DFT results

At the HSE level, Zr₂(BO₄)(PO₄) (I4̄m2, #119) shows a theoretical least direct gap of 5.61 eV and a theoretical band gap with spin-orbit coupling of 5.17 eV.

At the r²SCAN level, La₃Ge₄Si₂N₁₁ (P4bm, #100) shows a net magnetic moment of 0.0 μB per atom.

At the HSE level, Nd₄Ti₃O₁₂ (R3̄, #148) (remark: 4f levels left out) shows a theoretical least direct gap of 4.57 eV.

According to HSE, CdZnAs₄ (F222, #22) has a formation energy of -0.1 eV per atom.